- Ti2MnTe6, neutral Ti vacancy in a sheet, 27-atom cell, from the pure elements: GGA-PBEsol formation energy E_f 3.56 eV
- orthorhombic La4Ir3Cu (Pmm2, No. 25), neutral Ir vacancy (V_Ir) (site 3 of 3), relative to the pure elements, supercell of 32 atoms: PET-OMat-S (machine-learned potential) formation energy E_f 1.34 eV
- monoclinic Al3N2P (Cm, No. 8), neutral N vacancy (V_N) (site 1 of 4), relative to the pure elements, supercell of 36 atoms: PET-OMat-S (machine-learned potential) formation energy E_f 3.65 eV
- tetragonal TaNb2Rh3 (P4/mmm, No. 123), neutral O interstitial (O_i), supercell size: 24 atoms: HSE12 electronic density of states near the Fermi level (within about 0.4 eV) 0.526 states/eV per atom
- monoclinic ordered Cd0.75Zn0.25Te (Pm, No. 6), neutral Te vacancy (V_Te) (site 3 of 4), relative to the pure elements, supercell of 32 atoms: r2SCAN+D4 (remark: doubtful: it includes the strain energy of another functional's geometry) formation energy E_f 2.95 eV
- orthorhombic Fe6Co3Pt4Ni3 (Cmmm, No. 65), Cr atom occupying a Fe lattice site (Cr_Fe) (next to 2 Co, 4 Fe, 2 Ni and 4 Pt), 1-in-12 replacement: PBEsol+DMFT largest lasting magnetic moment of any d shell in the paramagnetic regime 3.485 Bohr magnetons, largest instantaneous d-shell magnetic moment 3.752 Bohr magnetons
- tetragonal CaPtAuAl2 (P4/nmm, No. 129), neutral Ca vacancy (V_Ca), relative to the pure elements, supercell of 30 atoms: optB88-vdW (remark: doubtful: it includes the strain energy of another functional's geometry) formation energy E_f 3.11 eV
- hexagonal Sr2NiZn2P3 (P6_3/mmc, No. 194), Cu atom occupying a Zn lattice site (Cu_Zn), 1-in-12 replacement: r²SCAN cell length a 4.001 Å, c-axis lattice parameter 23.19 Å, mean distance between the dopant and its 4 nearest neighbours 2.412 Å, volume change per atom -0.406 %
- hexagonal ordered ScTe0.5S0.5 (P6_3/mmc, No. 194), neutral Sc vacancy (V_Sc), relative to the pure elements, supercell of 32 atoms: r²SCAN formation energy E_f 1.48 eV
- zinc-blende beryllium selenide (F-43m, No. 216), I atom occupying a Se lattice site (I_Se), 3.7% I substitution: HSE calculated widest band gap in the vicinity of the Fermi level 3.427 eV, calculated E_gap (HOMO-LUMO) 0.000 eV; vs observed: undoped BeSe (F-43m): band gap = 4.0 eV
- tetragonal PbGeTe6 (P4/mmm, No. 123): SG4 volume 30.2 Å³/atom
- MgRu2Ge2 (I4/mmm): HSE (remark: doubtful: it includes the strain energy of another functional's geometry) E_f -0.35 eV atom⁻¹
- hexagonal ordered Ba0.5Sr0.5 (P6_3/mmc, No. 194): mBEEF electronic density of states near the Fermi level (within about 0.4 eV) 1.406 states/eV per atom
- tetragonal ZrNi2Si2 (I4/mmm, No. 139), Sn atom occupying a Si lattice site (Sn_Si), 1-in-10 replacement: MS-B86bl electronic density of states near the Fermi level (within about 0.4 eV) 0.584 states/eV per atom
- trigonal PbZnTe2 (P3m1, No. 156), nanosheet, 2-layer stack: DFT-LDA (remark: doubtful) valence band maximum below the vacuum level 5.19 eV
- Pt2GaSi (P21/m), (001) surface, 6.2 Å film: MS1 (remark: doubtful: it includes the strain energy of another functional's geometry) surface energy 1.35 J/m^2
- rhombohedral Cs4ZnAs2 (R-3m, No. 166), (11-20) surface plane, thickness t = 9.2 Å: optB88-vdW (remark: doubtful: it includes the strain energy of another functional's geometry) surface energy 0.37 J/m^2
- cubic TiPdNiSn (F-43m, No. 216), neutral Pd vacancy (V_Pd), relative to the pure elements, supercell of 32 atoms: r²SCAN formation energy E_f 0.73 eV
- zircon scandium vanadate, Se atom occupying a vanadium lattice site (Se_V), 1-in-6 replacement: AM05 (remark: doubtful: the k-mesh, or the interpolation on it, may be too coarse) cell spin magnetic moment 0.111 Bohr magnetons, largest local magnetic moment (spin contribution) 0.018 Bohr magnetons
- monoclinic SrHOI (C2/m, No. 12), neutral O vacancy (V_O), relative to the pure elements, supercell of 32 atoms: GGA-PBEsol formation energy E_f 4.28 eV
- monoclinic ordered Cd0.5Mg0.5S0.25Se0.75 (Cm, No. 8): HSE cell length a 7.347 Å, unit-cell edge length b 4.241 Å, c-axis lattice parameter 13.73 Å, D_calc 4.211 g/cm³, mean NN distance 2.558 Å, average distance between Cd and its 4 nearest neighbours 2.618 Å
- HfTi3C2N2 (Pmmm), neutral N vacancy (next to 2 Hf and 4 Ti), 32-atom cell, from the pure elements: PET-OMAD-S (machine-learned potential) formation energy E_f 3.35 eV
- orthorhombic Sr2PtH6 (Cmce, No. 64), (110) surface plane, thickness t = 7.7 Å: HSE surface energy 0.58 J/m^2
- trigonal barium nitride hydride (P-3m1, No. 164), As atom occupying a N lattice site (As_N), 1-in-9 replacement: GGA-PBEsol substitutional energy 0.26 eV
- Ag3Ga2AlSe6 (I-4), Zn substituting for Ga (site 2 of 3), 1 in 4: vdW-DF-cx calculated widest band gap in the vicinity of the Fermi level 0.858 eV, calculated E_gap (HOMO-LUMO) 0.000 eV
- hexagonal Y10In3Sn3 (P-62m, No. 189), Bi atom occupying a Sn lattice site (Bi_Sn), 1-in-6 replacement: r²SCAN electronic density of states near the Fermi level (within about 0.4 eV) 0.697 states/eV per atom
- monoclinic NbW4S5Se5 (Cm, No. 8), nanosheet, 1L nanosheet: r2SCAN+D3(BJ) (remark: doubtful) E_vac − EF 5.66 eV
- tetragonal BaLaMn2S5 (P4/mmm, No. 123), I atom occupying a S lattice site (I_S) (site 2 of 2), 1-in-20 replacement: r²SCAN (remark: not the ground state) substitutional energy 0.77 eV
- orthorhombic Mo3VTe8 (Pmm2, No. 25), neutral Te vacancy (Vac_Te) (site 3 of 4), supercell size: 24 atoms: PBEsol+DMFT largest lasting magnetic moment of any d shell in the paramagnetic regime 0.946 Bohr magnetons, largest instantaneous d-shell magnetic moment 2.123 Bohr magnetons
- rhombohedral Mg2CrAl3S8 (R-3m, No. 166), neutral Mg vacancy (V_Mg), supercell size: 28 atoms: HSE calculated widest band gap in the vicinity of the Fermi level 1.462 eV, calculated E_gap (HOMO-LUMO) 0.182 eV, cell spin magnetic moment 7.999 Bohr magnetons, largest local magnetic moment (spin contribution) 3.027 Bohr magnetons
- tetragonal Ni2AuCuN (P4/mmm, No. 123): DFT-LDA electronic density of states near the Fermi level (within about 0.4 eV) 0.609 states/eV per atom
- rhombohedral Ta7Mo (R-3m, No. 166), (11-20) surface plane, thickness t = 6.9 Å: HSE calculated E_gap 0.00 eV